- the gas-phase dissociative electron attachment e⁻ + SnH3Me → SnH3 + CH3⁻: PBE0-D3(BJ)//ωB97X-D3(BJ) (remark: not checked against measurements) 0 K thermochemical threshold energy 2.91 eV
- formation of the NH3⁺/BH⁻ ion pair in electron collisions with free BH(NH3) molecules: CCSD(T)//ωB97X-D3(BJ) (remark: not checked against measurements; a ground state's spin is unsure; spin-contaminated) 0 K thermochemical threshold energy 10.56 eV
- the gas-phase dissociative ionization e⁻ + Fe(CO)(NO) → Fe(NO)⁺ + CO + 2 e⁻: CCSD(T)//ωB97X-D3(BJ) (remark: not checked against measurements; some of this molecule's thresholds have a large triples correction) 0 K thermochemical threshold energy 8.59 eV
- gas-phase ion-pair formation e⁻ + GeMe3(SiCl3) → GeMe2(SiCl3)⁺ + CH3⁻ + e⁻: ωB97M-V//ωB97X-D3(BJ) (remark: not checked against measurements) 0 K thermochemical threshold energy 10.12 eV